crystal & symmetry & case & experiment & method & remark & result \\
\hline
rutile TiO2 & P42/mnm & Pt on Ti's site & - & r²SCAN & the spin is unsure & unpaired electron count at charge +2 2; unpaired electron count at charge +1 1; unpaired electron count at charge 0 0.0; unpaired electron count at charge -1 1; unpaired electron count at charge -2 0.0; local magnetic moment on the Pt atom in charge state +2, within its PAW sphere 0.57 μ_B \\
6-cation-layer α-Al$_{2}$O$_{3}$(11$\bar{2}$0) slab (corundum, R$\bar{3}$c) in vacuum & - & indices referred to a 4.8 × 4.8 × 13.0 Å cell, 1 O adsorbed as peroxide per 36 Å² surface cell on each side & - & r²SCAN+rVV10 & not checked against measurements & diagonal component of the surface stress tensor along the 5.12 Å cell edge (tension positive) 0.37 N/m; surface stress perpendicular to the 5.12 Å cell edge (tensile positive) 5.18 N/m; abs. shear surface stress (along the 5.12 Å cell axis) 0.21 N/m \\
polar orthorhombic (Pca21) Hf0.5Zr0.5O2 with Ca on 6.25% of the cation sites and compensating vacancies on 3.12% of the O sites & - & (111) film at 0% biaxial strain, one quasi-random Hf15Zr15Ca2O62 cell & - & LDA & not checked against measurements & one third of the trace of the static dielectric tensor at fixed strain 23.0; static dielectric constant normal to the film at fixed strain 23.5; average high-frequency dielectric constant ε$_{∞}$ 5.18; static dielectric constant along the long a axis at fixed strain 20.0; low-frequency dielectric constant along [010], clamped cell 23.6; ε$_{33}$^S (static, polar axis c) 25.3 \\
polar orthorhombic (Pca21) Hf0.5Zr0.5O2 with Sc on 6.25% of the cation sites, compensating vacancies on 1.56% of the O sites and uncompensated vacancies on 3.12% of the O sites & - & stress-free, one quasi-random Hf15Zr15Sc2O61 cell, uniform polarization reversal with the polar and spacer layers swapping roles & - & r²SCAN & the same calculation in r2SCAN+rVV10 missed its lab check; real films switch at far lower fields & homogeneous-switching coercive field from the path's steepest slope, forward 11.1 MV/cm; ideal coercive field from the steepest point of the switching energy profile, backward 6.0 MV/cm \\
adsorbate-free Ru(0001) surface & - & ordered monolayer of the alkyne C8H6 (R-C≡CH → RCC* + ½ H2, R = phenyl), coverage 3.17 molecules nm⁻², 1 per surface cell & - & rev-vdW-DF2 & - & average number of bonds to the surface 6 per molecule; mean C_ads–Ru_surf bond length 2.21 Å \\
gas-phase dissociative ionization e⁻ + Ir(CO)(PMe3) → Ir(CO) + PMe3⁺ + 2 e⁻ & - & - & - & r²SCAN-D4//ωB97X-D3(BJ) & not checked against measurements & 0 K thermochemical limit for the reaction 9.93 eV \\
WOCl$_{4}$* + H* → WOCl$_{3}$* + HCl* on W(110) & - & - & - & rev-vdW-DF2 & this method missed its lab check; the barrier may be far too high, as the path may not begin at the reactant's lowest pose; only an estimate, as no saddle converged & E$_{a}$ relative to separately adsorbed reactants 2.07 eV \\
aqueous cleavage of the Ti-N bond of Ti(NH2)3-NHTi(NH2)3 (a cluster model of a nitrogen-rich nitride of Ti) by HF with H3O⁺ & - & reactants plus 3 explicit H2O, preformed etchant complex conc. 1 M, incoming group attaches to the metal first & - & ωB97M-V/SMD//B3LYP-D4 & this method missed its lab check; the vibrations don't confirm a saddle; a lower path may exist; the metal has fewer neighbors than in many solids, so may react far more easily than its film; the metal may hold too few waters; ωB97M-V's barriers on metals are below measured ones; forms with a further bridge, which can be much lower, were left out & contribution of the gas-phase electronic energy to Δ‡G at T = 25 °C 62.5 kJ mol⁻¹; continuum solvation contribution to the Gibbs energy of activation at 25 °C 72.1 kJ mol⁻¹; ZPE contribution to ΔG‡ at 25 °C -12.3 kJ mol⁻¹; thermal enthalpy term ΔH‡_therm of the Gibbs energy of activation at 25 °C -0.8 kJ mol⁻¹; activation entropy term −TΔS‡ at 25 °C 3.3 kJ mol⁻¹ \\
Σ9 (114)[1-10] symmetric tilt grain boundary in CsCl-type IrAl & - & - & - & r²SCAN & - & shortest Al-Al contact 2.66 Å; smallest distance between an aluminum atom and any iridium atom 2.45 Å; shortest Ir-Ir contact 2.68 Å \\
atomic F on the Si-terminated tetragonal WSi2(112) surface & - & most favorable site, 1.2 F atoms nm⁻² & - & rev-vdW-DF2 & - & height of the fluorine atom over the uppermost atoms of the pristine surface 1.70 Å; minimum F–Si interatomic distance 1.64 Å; Bader charge on F -0.85 e \\
an isolated pair of neutral Fe and Sn atoms & - & lowest electronic state found, the interaction energy over the bare nuclei's repulsion & - & scalar-relativistic r²SCAN & not checked against measurements & φ(r = 1.3 Å) 0.00291; φ(r = 1.4 Å) 0.00199; φ(r = 1.5 Å) 0.00133; φ(r = 1.6 Å) 0.000875; φ(r = 1.8 Å) 0.000279; φ(r = 2 Å) -4.85e-05 \\
clean TiN(100) surface & - & butylamine adsorbed, supercell area 1.16 nm², p$_{gas}$ = 10 Pa & - & transition-state theory on r²SCAN+rVV10 & not checked against measurements & log10 of the equilibrium fractional coverage by the intact molecule at 250 °C, ignoring reactions -1.6 \\
gas-phase dissociative ionization e⁻ + CoMe(CO)3 → Co(CO)3 + CH3⁺ + 2 e⁻ & - & - & - & r²SCAN-D4//ωB97X-D3(BJ) & not checked against measurements; the double hybrid and the other functionals disagree; a ground state's spin is unsure & 0 K thermochemical limit for the reaction 11.83 eV \\
wz-AlN with a cation-site Nd concentration of 8.33% & - & stress-free, Al$_{44}$Nd$_{4}$N$_{48}$ SQS supercell, one configuration, monodomain & - & r²SCAN & not checked against measurements & piezoelectric coefficient e$_{33}$ 1.47 C/m²; piezoelectric coefficient e$_{31}$ -0.58 C/m²; piezoelectric coefficient e$_{15}$ -0.36 C/m²; clamped-film piezoelectric coefficient e$_{31}$,f -1.05 C/m² \\
first transition state in the aqueous cleavage of the Si-C bond of Si(OH)F2-CH2SiH3 (a cluster model of SiC or SiCO) by water & - & 3 further explicit waters, in pure water, associative path; at this point: Si-O forms & - & ωB97M-V/SMD//B3LYP-D4 & - & Wiberg bond index of the Si–C bond to the leaving group 0.78; IAO atomic charge at the Si centre 1.90 e; leaving-carbon IAO charge -1.13 e; Si-O Wiberg bond order (forming bond) 0.23 \\
m-HfO$_{2}$($\bar{1}$11) fluorinated to 18.3 F per nm² & - & reaction Hf* + 4 F* + 3 CH3OH(g) → Hf vacancy + HfF(OCH3)3(g) + 3 HF(g) at a top Hf atom (originally bonded to already come out onto the surface, 6.3 Å from its site, and has 6 F), for a reconstructed variant of the surface, lateral cell area 1.31 nm² & - & r²SCAN+rVV10 & this method missed its lab check on which materials etch; the surface has many rebuilt forms, and lower ones may exist; the surface is metastable, as it has a lower form & overall reaction energy, normalized per atom removed 4.17 eV \\
ZrO$_{2}$:Ti (Pca2₁, Ti on 6.25% of cation sites) & - & (111)-oriented film, ε = +1% (biaxial), one Zr$_{30}$Ti$_{2}$O$_{64}$ special quasirandom structure, monodomain, x1 along the long cell axis, x3 along P referenced to fluorite & - & LDA & not checked against measurements & piezoelectric charge constant d$_{33}$,f of a clamped film, perpendicular to the film plane -0.81 pm/V \\
I atom loss from gaseous SiHBr$_{2}$I to form SiHBr$_{2}$ & - & - & - & r²SCAN-D4//ωB97X-D3(BJ) & not checked against measurements & ΔE$_{diss}$(0 K) 2.95 eV \\
single gas-phase pair of neutral Sc and Ti atoms & - & lowest-energy electronic solution found, head-on encounter, energy as E$_{CM}$ & - & scalar-relativistic LDA & not checked against measurements & r$_{min}$(E = 1000 eV) 0.4842 Å; r$_{min}$(E = 3000 eV) 0.3241 Å \\
O vacancy near the interface of monoclinic HfO$_{2}$(001) on amorphous SiO$_{2}$ & - & at a depth of 0.2 Å in monoclinic HfO$_{2}$ from interface 1 & - & HISS & one site in one model; shallow levels aren't counted; the defect moves or rebonds away from this site & preferred charge state with E$_{F}$ at the top of the valence band of monoclinic HfO$_{2}$ 2 e; stable charge with the Fermi level at the CBM of monoclinic HfO$_{2}$ -2 e \\
densified amorphous SiO2 & - & one Ar atom & - & rev-vdW-DF2 on r²SCAN+rVV10 geometries & not checked against measurements; the glass is a bond-switching model & median percolation barrier for permeation through 5 glass cells, each measured from the free gas 2.29 eV; 5-cell median of the bottleneck energy on the easiest diffusion path through the glass, relative to the most stable site 2.31 eV \\
the gas-phase dissociation GeF4(SMe2)⁻ (in loosely held pieces) → GeF4⁻ + Me2S & - & - & - & ωB97M-V//ωB97X-D3(BJ) & not checked against measurements & fragmentation energy at 0 K 0.35 eV \\
gaseous Ir(CNMe) & - & name: (methyl isocyanide)iridium & - & ωB97M-V without VV10//ωB97X-D3(BJ) & - & μ 2.23 D \\
the reaction CH3CCHCCH2* → CH2CCHCCH2* + H* on Al-terminated θ-CuAl2(001) & - & - & - & harmonic transition-state theory on optB88-vdW//rev-vdW-DF2 & the same calculation in rev-vdW-DF2 missed its lab check on barriers & log10(k$_{f}$/s⁻¹) at 200 °C 2.9; log10(k$_{f}$/s⁻¹) at 300 °C 4.6; log10(k$_{f}$/s⁻¹) at 400 °C 5.7; log10 of the site-normalized backward rate constant in s⁻¹ at unit coverages, 300 °C 8.6 \\
single gas-phase pair of neutral F and As atoms & - & lowest state found, E(AB) − E(A) − E(B) & - & scalar-relativistic Hartree-Fock & not checked against measurements & pair interaction energy at an interatomic distance of 0.45 Å 820.3 eV; pair interaction energy at an interatomic distance of 0.5 Å 602.3 eV; pair interaction energy at an interatomic distance of 0.6 Å 346.3 eV; pair interaction energy at an interatomic distance of 0.7 Å 211.2 eV; pair interaction energy at an interatomic distance of 0.8 Å 125.3 eV; pair interaction energy at an interatomic distance of 0.9 Å 71.64 eV \\
freestanding HfO$_{2}$ membrane with (001) faces and 6 cation layers, derived from the monoclinic P21/c polymorph & - & 1 HF(ads) per side per cell, cell area 26 Å² & - & one-shot HSE06 on r²SCAN+rVV10 orbitals and geometries & this method missed its lab check; sensitive to the arrangement of H; the k-mesh can miss a band edge & ionization energy from the bulk VBM averaged over both surfaces 8.61 eV \\
dinickel boride & I4/mcm & - & a = 4.989, c = 4.246 Å (CuAl2 type, X-ray powder diffraction) & RPBE & - & unit-cell edge length a 5.0109 Å; lattice parameter c 4.2995 Å \\
Mo(110) (clean surface) & - & reaction MoCp2H2 → MoH(C5H5)2* + H* (MoCp2H2 = bis(cyclopentadienyl)dihydridomolybdenum) at a full inhibitor layer of aniline (bound by aniline → C6H6N* + ½ H2; 2.6 per nm²), 1.54 nm² periodic slab model & - & r²SCAN+rVV10 & not checked against measurements; a spectator ligand has slipped on or left its metal; the inhibitors move aside, over an unknown barrier & reaction energy to the adsorbed products, relative to the separated reactants 2.05 eV \\
reaction chain-C6* → 2 CCC* on Al/Rh-terminated RhAl(110) & - & chain-C6: a chain of bare carbon atoms & - & RPBE//rev-vdW-DF2 & a much lower path may exist & reaction barrier measured from the adsorbed reactant 2.40 eV \\
Ge(111):H & - & reaction SnH4(g) + H* → SnH3* + H2(g) (exchange with a surface group; the two bonds swap partners) at a surface Ge atom, 1.25 nm² simulation cell & - & r²SCAN+rVV10 & not checked against measurements; other bonds change too; the product isn't quite the equation's & reaction energy from separated reactants to separated products 0.32 eV; energy of reaction from isolated reactants to adsorbed products, before any product desorbs 0.30 eV; E$_{des}$ (product) 0.02 eV \\
wurtzite gallium mononitride & P6$_{3}$mc & Ga-site Mn & - & r²SCAN & - & local magnetic moment on the Mn atom in charge state 0, within its PAW sphere 3.63 μ_B; local magnetic moment on the Mn atom in charge state -1, within its PAW sphere 4.28 μ_B \\
amorphous InGaZnO4 of low density (5.24 g/cm³) & - & Zn atom (bonded to 4 O; 3.73 Å from the defect) at an O vacancy holding two H (charge 0; as two H on metals; the missing O was bonded to 2 In and 1 Ga; nearest metals Ga at 1.8 Å, In at 2.3 Å, In at 2.4 Å, Ga at 3.2 Å and Ga at 3.4 Å) & - & r²SCAN & not checked against measurements; a learned potential made the glass; with the core hole its sign may differ & Zn 1s XPS binding energy shift (initial-state approximation) referenced to the mean of all Zn sites in the defect-free film 0.18 eV; initial-state ΔBE(Zn 1s) vs. the same atom without the defect 0.18 eV \\